Calculations on a 2D sheet of hexagonal MoSeTe [P6_3mc, #186] (3 layers) with r2SCAN meta-GGA (remark: doubtful) yield a conduction band minimum below the vacuum level of 5.67 eV.